DFT results

GGA-PBEsol predicts that the CoRu4Mo (11-20) surface in P-6m2 (4.0 Å slab) has a surface energy of 3.20 J/m2.